DFT results

La₃Cu₄SbO₄S₂Se₂ (I4mm, tetragonal) by SevenNet-l3i5+D3(BJ) (machine-learned potential) → transverse speed of sound in a polycrystal 2.389 km/s, elastic Debye temperature 311.5 K
Sc₃LuGe₄ (Cm, monoclinic) by PET-OMat-S (machine-learned potential) → transverse speed of sound in a polycrystal 3.033 km/s, elastic Debye temperature 369.0 K
GaCrV₃Ta₃ (R3, rhombohedral) by r2SCAN → transverse speed of sound in a polycrystal 2.650 km/s, elastic Debye temperature 358.3 K
Al₄AgCuNi₆ (I4/mmm, tetragonal) by r2SCAN → transverse speed of sound in a polycrystal 2.899 km/s, elastic Debye temperature 424.1 K
Nb₃TaN₅ (Cm, monoclinic) by PET-MAD-S 1.6 (machine-learned potential) → transverse speed of sound in a polycrystal 3.898 km/s, elastic Debye temperature 577.6 K
BiZnK₂Cs₂Sb (R3m, rhombohedral) by SevenNet-0 (machine-learned potential) → transverse speed of sound in a polycrystal 1.154 km/s, elastic Debye temperature 102.2 K
Ni₂Pd₂TiZrHfAs₄ (Pm, monoclinic) by PET-OMat-S (machine-learned potential) → transverse speed of sound in a polycrystal 2.565 km/s, elastic Debye temperature 333.4 K
Co2Ni3Al3 (Amm2) by SevenNet-0 (machine-learned potential) (remark: doubtful: it relaxed to a cell whose proportions differ from the given one's by over 8%) → transverse speed of sound in a polycrystal 2.636 km/s, elastic Debye temperature 389.9 K
Pb₈SeSTe₆ (P1̄, triclinic) by MACE-MPA-0 (machine-learned potential) → transverse speed of sound in a polycrystal 1.643 km/s, elastic Debye temperature 168.6 K
Pt₂La₃CaSi₂ (Pm, monoclinic) by PET-OMAD-S (machine-learned potential) → transverse speed of sound in a polycrystal 1.741 km/s, elastic Debye temperature 200.3 K
ZrMgK₂SeS₃ (Pm, monoclinic) by PET-MAD-S 1.6 (machine-learned potential) → transverse speed of sound in a polycrystal 3.047 km/s, elastic Debye temperature 349.8 K
La3Al2Ga2 (Immm) by PET-MAD-S 1.6 (machine-learned potential) → transverse speed of sound in a polycrystal 2.053 km/s, elastic Debye temperature 228.7 K
Tl₃Na₂Br₅ (C2/m, monoclinic) by PBEsol → transverse speed of sound in a polycrystal 1.219 km/s, elastic Debye temperature 128.5 K
La3ZnCd2Ga9 (F222) by MACE-MPA-0 (machine-learned potential) → transverse speed of sound in a polycrystal 2.192 km/s, elastic Debye temperature 262.3 K
Co₆Fe₃Mn₂Ge (Immm, orthorhombic) by PET-OMat-S (machine-learned potential) → transverse speed of sound in a polycrystal 3.240 km/s, elastic Debye temperature 473.1 K
Sn₂Ag₂SiGe₃Te₈ (C2/m, monoclinic) by SevenNet-l3i5 (machine-learned potential) → transverse speed of sound in a polycrystal 1.908 km/s, elastic Debye temperature 209.3 K